MgMnGa4Se8 in C2, at 300 K | r2SCAN+rVV10 | cutoff frequency for 50% of the phonon heat transport in 100 nm grains 45 cm⁻¹ | cutoff frequency for 90% of the phonon heat transport in 100 nm grains 92 cm⁻¹
Mo2Te3Se in P-6m2, at 600 K | r2SCAN+rVV10 | cutoff frequency for 50% of the phonon heat transport in 100 nm grains 65 cm⁻¹ | cutoff frequency for 90% of the phonon heat transport in 100 nm grains 112 cm⁻¹